First-principles data

1. CsAu(CN)2 in R-3m: r²SCAN+rVV10 calculated band-gap energy 4.15 eV
2. AgCuCs2C4 in I4/mmm: HSE06 calculated band-gap energy 3.07 eV
3. In2Mg2Se5 in P1: r²SCAN+rVV10 calculated band-gap energy 1.89 eV
4. CuRbF4 in P4/mbm: PBE calculated band-gap energy 0.26 eV
5. Ag5TlS4 in Cmc2_1: PBE calculated band-gap energy 0.00 eV
6. Sr2LaTaO6 in R-3: HSE06 calculated band-gap energy 5.20 eV
7. PbMgC2O6 in R-3: r²SCANh calculated band-gap energy 5.63 eV
8. Zn3Cs2TeS3 in Cc: r²SCAN+rVV10 calculated band-gap energy 3.13 eV